DFT results

At the HSE06 level, α-quartz germanium dioxide (-0.75% axial strain in the [1-100] direction) (remark: doubtful) shows a hole mass (harmonic mean over directions) of 3.980 m_e. According to mTASK, WMoO<sub>6</sub> (R3m) (under biaxial strain of -1.5% in the (0001) plane, other dimensions fixed) (remark: doubtful) has a hole mass (harmonic mean over directions) of 1.577 m_e. According to LDA, carbon dioxide (CO<sub>2</sub>) (Pa-3) (under 6 GPa) has a hole mass (harmonic mean over directions) of 3.144 m_e. At the rev-vdW-DF2 level, alpha-mercury sulfide (under 2 GPa) (remark: doubtful: two programs disagree under rev-vdW-DF2) shows a hole mass (harmonic mean over directions) of 1.249 m_e. At the PBEsol level, Pb<sub>2</sub>SnTiO<sub>6</sub> (P4/mmm) shows a hole mass (harmonic mean over directions) of 0.469 m_e and a median energy of the optical transitions of 5.438 eV. According to mBJ, AgAuGeO<sub>2</sub> (C2/c) (remark: doubtful) has a hole mass (harmonic mean over directions) of 0.552 m_e. According to rev-vdW-DF2, AsSeBr (P6<sub>3</sub>mc) has a hole mass (harmonic mean over directions) of 0.725 m_e, a shear modulus (Hill average) of 16.15 GPa, a Young's modulus (Hill average) of 40.74 GPa, an elastic constant C11 of 75.05 GPa and an elastic constant C12 of 25.93 GPa. According to r²SCAN+D3(BJ), ZrPt<sub>2</sub>Se<sub>6</sub> (C2/m) (under biaxial strain of +2.4% in the (001) plane, other dimensions fixed) has a hole mass (harmonic mean over directions) of 0.724 m_e, an energy relative to the unstrained cell of 8.444 meV/atom and a mean in-plane stress, positive in tension of 2.408 GPa. At the PBEsol level, Li<sub>4</sub>CuBr<sub>5</sub> (R3m) shows a hole mass (harmonic mean over directions) of 0.988 m_e. At the optB86b-vdW level, C<sub>2</sub>H<sub>8</sub>ClN<sub>5</sub>O (P-1) (-1.5% axial strain in the [001] direction) shows a hole mass (harmonic mean over directions) of 3.890 m_e. At the r²SCAN+D3(BJ) level, C<sub>2</sub>H<sub>6</sub>Hg (P2<sub>1</sub>/c) (under 1.5 GPa) (remark: doubtful) shows a hole mass (harmonic mean over directions) of 1.668 m_e. At the mBJ level, GaIn<sub>3</sub>AlN<sub>5</sub> (Imm2) shows a hole mass (harmonic mean over directions) of 0.456 m_e.